Computed values

Calculations on ZnCuP (zinc copper phosphide) (P-62m) with r2SCAN+rVV10 yield a calculated electronic band gap of 0.0 eV. With r2SCAN meta-GGA, we obtain for ScHOSe (P2_1/m) an electron effective mass m* of 1.25 m_0. With r2SCAN meta-GGA, we obtain for Sr2AgP (strontium silver phosphide) (R-3m) an average volume per atom of 33 Å^3/atom. Calculations on PtAg5 intermetallic (P-6m2) with r2SCAN meta-GGA yield an electron-phonon resistivity at 300 K of 3 μΩ-cm. With r2SCAN meta-GGA, we obtain for ReOs7 intermetallic (P-6m2) a polycrystalline longitudinal elastic wave velocity vl of 5.994 km s⁻¹, a polycrystalline transverse sound velocity of 3.521 km s⁻¹ and a Debye temperature (elastic) of 480.8 K. With M06-2X, we obtain for Al2GaInSb2As2 (Cm) (+3.6% uniaxial strain along [010], other dimensions held) a calculated electronic band gap of 3.2 eV. Calculations on ordered Ge0.5Si0.5O2 (Cmmm) with DFT (PBEsol) (remark: without LO-TO splitting) yield a maximum zone-center phonon frequency (no LO-TO splitting) of 879 cm-1. With PET-OMat-S (machine-learned potential), we obtain for MgZrIrIn intermetallic (F-43m) (-1.5% uniaxial strain along [110]) an energy relative to the unstrained structure of 1.663 meV atom⁻¹ and a tension-positive uniaxial stress of -1.967 GPa. With MACE-MPA-0 (machine-learned potential), we obtain for Ti3Mn2Fe (P4/mmm) an average volume per atom of 13 Å^3/atom. With r2SCAN meta-GGA, we obtain for Y2SSe2 (Immm) (+1.5% biaxial strain in the (100) plane) an energy relative to the unstrained structure of 4.517 meV atom⁻¹ and an average in-plane normal stress (+ tensile, − compressive) of 1.728 GPa. With DFT (PBEsol), we obtain for WRu3 intermetallic (P4/mmm) a formation enthalpy of 0.1 eV per atom. With HISS, we obtain for BaScLiSSe2 (Cmcm) (-1% biaxial strain in the (100) plane) a calculated direct gap Eg,dir of 2.769 eV, an energy relative to the unstrained structure of 1.676 meV atom⁻¹ and an average in-plane normal stress (+ tensile, − compressive) of -1.169 GPa. Calculations on AuAgIn3Sn intermetallic (Pmm2) (at 4.5 GPa) with DFT (PBEsol) yield a calculated electronic band gap of 0.0 eV. With OFR2, we obtain for PtPdTe4 (platinum palladium telluride) (P-3m1) a formation enthalpy of -0.4 eV per atom. With DFT (PBEsol), we obtain for GaBP2 (P-4m2) (+1.6% uniaxial strain along [100], other dimensions held) a calculated electronic band gap of 0.2 eV. With DFT-LDA, we obtain for K3Cu3Sb2 (potassium copper antimonide) (R-3m) (remark: doubtful) an electron effective mass m* of 0.30 m_0. With HSE06 hybrid DFT, we obtain for Sc2HfRu3Si3 (scandium hafnium ruthenium silicide) (Amm2) a calculated electronic band gap of 0.0 eV. With GLLB-SC, we obtain for Mg2BeP2 (magnesium beryllium phosphide) (P3m1) an electron effective mass m* of 0.81 m_0. With r2SCAN+SOC, we obtain for SrPtGa intermetallic (P-6m2) a density of states within about 0.2 eV of the Fermi energy of 0.541 states/eV per atom and an average band velocity magnitude at EF of 5.844 10⁵ m/s. Calculations on Pd4CuGaAs (palladium copper gallium arsenide) (P4/mmm) with r2SCAN meta-GGA yield an average volume per atom of 15 Å^3/atom. With r2SCAN meta-GGA, we obtain for KAlS2 (potassium aluminum sulfide) (I-42d) (on the lattice of KAlSe2) a mean nearest-neighbour distance of 2.585 Å and a mean distance between the sulfur site and the 2 closest atoms of 2.312 Å. With r2SCAN+SOC, we obtain for GaInB2Sb4 (Amm2) an average volume per atom of 25 Å^3/atom. With MACE-MPA-0+D3(BJ) (machine-learned potential), we obtain for InGa5As6 (indium gallium arsenide) (P3m1) a C44 of 24.39 GPa, a Hill-averaged Poisson ratio of 0.308, a HV (empirical estimate) of 4.590 GPa, a polycrystalline longitudinal elastic wave velocity vl of 4.550 km s⁻¹, a polycrystalline transverse sound velocity of 2.397 km s⁻¹ and a Debye temperature (elastic) of 277.1 K. With r2SCAN meta-GGA, we obtain for ScZrRu2 intermetallic (Fm-3m) a lattice parameter along the a axis of 6.453 Å, a density of 8.362 g/cc and a mean nearest-neighbour distance of 2.794 Å.